formula  symmetry  system  method  remark  ΔE_sub [eV]
NbSn4S8Se2  P-3m1  Bi substituting for Se, 1 in 6  rVV10  doubtful: the cells may differ in a second way, such as a distortion that only some of them made, so their differences needn't come from the stated change  0.37
hexagonal WC  P-6m2  Cr-on-W substitution, 1 in 18  vdW-DF2  doubtful: it includes the strain energy of another functional's geometry  0.60
Nb3Te  Pm-3n  B-on-Te substitution, 1 in 8  mBEEF  doubtful: it includes the strain energy of another functional's geometry  1.91
β-K2SO4-type Ba2SiO4  -  Sc-on-Ba substitution (20-fold site), 1 in 8  HSE  doubtful: it includes the strain energy of another functional's geometry  1.75
MgCd3Te4  P-43m  S-on-Te substitution, 1 in 16  HSE  -  -0.29
La5Rh2Au  Fmmm  Ru-on-Rh substitution, 1 in 8  r²SCAN  -  0.80
chalcopyrite CdSiAs2  -  Ni-on-Si substitution, 1 in 10  r²SCAN  -  1.65
Hf2Te3  R-3  Se-on-Te substitution, 1 in 18  HSE  doubtful: it includes the strain energy of another functional's geometry  -0.67
C11b Ti2Pd  -  Lu-on-Ti substitution, 1 in 18  HSE  -  0.72
IrSn2  Fm-3m  As-on-Sn substitution, 1 in 16  GGA-PBEsol  -  0.32
MgPd2Cu  I4/mmm  Cd-on-Pd substitution (site 1 of 2), 1 in 16  PET-MAD-S 1.6 (machine-learned potential)  -  0.58
NaAuO2  Cmcm  Co substituting for Au, 1 in 8  GGA-PBEsol  -  -1.80